Formula & Space group & Theory & Mean atomic volume [Å³/atom] \\
\hline
TiNb5Al2 & P-4m2 & DFT-PBEsol & 16.9 \\